Hf3Te2Se4 (Pm) | MACE-MPA-0 (machine-learned potential) (remark: doubtful: it includes the strain energy of another functional's geometry) | formation energy from the elements -1.18 eV atom⁻¹
Y4CTe2 (C2/m) | HSE06 (remark: doubtful: it includes the strain energy of another functional's geometry) | formation energy from the elements -1.08 eV atom⁻¹
Zr2Ir6B (Fm-3m) | LDA (remark: doubtful: it includes the strain energy of another functional's geometry) | formation energy from the elements -0.86 eV atom⁻¹
TiNbVSn (F-43m) | GAM (remark: doubtful: it includes the strain energy of another functional's geometry) | formation energy from the elements -0.25 eV atom⁻¹